DFT results

Formula, Symmetry, System, Method, Remark, Result, experiment
In2AlSb3, I-4m2, -, DFT (PBE), doubtful: the result may have an error that comes from the set-up or the analysis, longitudinal sound velocity vl (polycrystalline) 3.652 km s⁻¹; polycrystalline shear wave velocity 2.030 km s⁻¹; Debye characteristic temperature from elastic data 207.2 K, -
ordered Ba0.5Sr0.5Hf0.5Ti0.5O3, Pmm2, -4.5% biaxial strain in the (001) plane, GW (G₀W₀@PBE), -, calculated band gap Eg 4.7 eV, -
HfN, P63/mmc, "-3% biaxial strain in the (0001) plane, other dimensions held", DFT (PBE), without LO-TO splitting, highest-frequency Γ mode without LO–TO splitting 678 cm^-1, -
Mn2PtPd, Pmmm, +2.4% uniaxial strain along [100], DFT (PBEsol), "doubtful: the run may have ended in a false, metastable or unconverged electronic or spin state", density of states within about 0.4 eV of the Fermi energy 0.529 states/eV per atom, -
VMn3O8, Pmmm, +1.5% biaxial strain in the (010) plane, MACE-MPA-0 (machine-learned potential), -, strain energy Es 4.204 meV/atom; direction-averaged in-plane stress σip (positive for tension) 4.323 GPa, -
CoFeN2, P-4m2, +1.6% biaxial strain in the (001) plane, PET-OMat-S (machine-learned potential), -, min. optical phonon freq. at Γ (imag. as negative) 122.7 cm^-1, -
RbTaO3 (rubidium tantalate), Amm2, -, DFT (LDA), -, formation energy per atom -2.9 eV atom⁻¹, -
Co (cobalt), Fm-3m, -, DFT (LDA), -, net magnetic moment μ 1.6 μB per atom, saturation moment per atom = 1.7 μB (close-packed cubic)